Calculated properties

formula	case	theory	remark	segregation energy from the seventh atomic layer to the top atomic layer (negative if favourable) [eV]	segregation energy from the seventh atomic layer to the third atomic layer (a fourfold site) (negative if favourable) [eV]	segregation energy from the seventh atomic layer to the third atomic layer (a threefold site next to one anion) (negative if favourable) [eV]	segregation energy from the seventh atomic layer to the fifth atomic layer (negative if favourable) [eV]
clean InAs(001)-β2(2×4)	neutral P atom on As's site, A = 2.96 nm² per surface cell	HSE06-D3(BJ)//r2SCAN+rVV10	r2SCAN+rVV10 missed its lab check	0.18	-0.08	0.20	-0.04